With rev-vdW-DF2, we obtain for triclinic Cd2PbSnBr4I4 (P-1, No. 2) (remark: doubtful: it includes the strain energy of another functional's geometry) an alloy formation enthalpy from the C2/m parent compounds PbCdBr2I2 and SnCdBr2I2 of 0.089 meV/atom.